First-principles data

SrLaCuOsO6 in P1, #1 | DFT (r2SCAN) | electron mass 6° off the a-axis: 2.6 m0 | conduction-band effective mass at 7° to the b direction: 8.2 m0 | electron effective mass at 4° from c*: 41 m0
CaPd15Bi4 in P4/mmm, #123 | DFT (r2SCAN) | theoretical band gap in the presence of spin-orbit coupling: 0.00 eV
CsRb2OCl in Amm2, #38 | r2SCAN+rVV10 | effective hole mass along the crystallographic c axis: 0.46 m0 | hole eff. mass (a direction): 17 m0
Ni4CuGe in C2/m, #12 | DFT (r2SCAN) | average volume per atom: 11.0 Å3/atom
Yb2PdGe6 in Cmce, #64 | DFT (r2SCAN) | imaginary dielectric function ε_2 (interband only) at 0.5 eV: 52 | imaginary dielectric function ε_2 (interband only) at 0.75 eV: 37 | imaginary dielectric function ε_2 (interband only) at 1 eV: 27 | imaginary dielectric function ε_2 (interband only) at 1.25 eV: 23 | imaginary dielectric function ε_2 (interband only) at 1.5 eV: 21 | imaginary dielectric function ε_2 (interband only) at 2 eV: 22
Zr2TiAs2 in P4/mbm, #127 | DFT (r2SCAN) | bare plasma frequency ω_pl: 2.41 eV | RMS Fermi velocity: 3.42 ×10⁵ m/s | interconnect figure of merit ρλ: 31.3 ×10⁻¹⁶ Ω m² | ω_p,min: 2.31 eV | ω_p,max: 2.45 eV | electrical resistivity times electron mean free path (ρ·λ) for transport along the best axis: 30.9 ×10⁻¹⁶ Ω m²
EuIrTlH6 in F-43m, #216 | DFT (r2SCAN) | magnetization: 0.70 T
Y4Pd3Al16 in P4/mmm, #123 | DFT (r2SCAN) | EFG V_zz (Y): 2.89 ×10²¹ V/m² | η of the EFG at Y: 0.70